Crystal; Method; Resistance-area product [fΩ m²]
Σ11(332) CSL boundary in W decorated with B in interstice 2, N in interstice 3 and Si in place of the W atom with the most free volume; r2SCAN (our DFT code, on a learned potential's structure, lead ang: 32, mesh ang: 28, transmission mesh ang: 130); 2.303
a Σ7(123) grain boundary in Mo with O in hole 1 and O in hole 3; r2SCAN (our DFT code, on a learned potential's structure); 1.535
(10-13) grain boundary in ruthenium where N occupies void 1 and O replaces the host atom at the compressed site; r2SCAN (CP2K, on a learned potential's structure, mesh ang: 28, transmission mesh ang: 130); 0.677
Σ11(332) CSL boundary in W decorated with B in interstice 2, C in interstice 3 and Si in place of the W atom with the most free volume; r2SCAN (CP2K, on a learned potential's structure, mesh ang: 28, transmission mesh ang: 130); 2.004